Q: What does r2SCAN+rVV10 give for a free-standing (101) slab of polar orthorhombic (Pca21) HfO2 with 8 cation layers (polar axis c, with 3 × (O added as a peroxide) on each face per 36 Å² cell) (remark: not checked against measurements; it may have no barrier to the lower form; only metastable)?
A: The change from the bulk in the spacing between cation layers 1 and 2 (counted from the polarization's positive face) is 4.3 %, the change from the bulk in the spacing between cation layers 2 and 3 (counted from the polarization's positive face) is -0.6 %, the change from the bulk in the spacing between cation layers 3 and 4 (counted from the polarization's positive face) is 0.8 %, the change from the bulk in the spacing between cation layers 4 and 5 (counted from the polarization's positive face) is 0.6 %, the change from the bulk in the spacing between cation layers 5 and 6 (counted from the polarization's positive face) is 4.4 % and the change from the bulk in the spacing between cation layers 6 and 7 (counted from the polarization's positive face) is 1.2 %.